formula, symmetry, theory, remark, ω_max(Γ) [1/cm]
Pb3CdSeTe3, Amm2, PBEsol, without LO-TO splitting, 128
TiFe2Al5, I4/mmm, EAM (force field), without LO-TO splitting, 295
Ga2BP3, P3m1, PET-OMat-S (machine-learned potential), without LO-TO splitting, 711
LaZnSi, I-4m2, PBEsol, without LO-TO splitting, 400
BeCdSn2As4, I-4, PET-OMat-S+D3(BJ) (machine-learned potential), without LO-TO splitting, 503
Pb4SnS5, C2/m, PET-OMAD-S (machine-learned potential), without LO-TO splitting, 209
W4Cr5, I4/mmm, PBEsol, without LO-TO splitting, 349
MgZn2S2Te, Imm2, PET-OMat-S (machine-learned potential), without LO-TO splitting, 334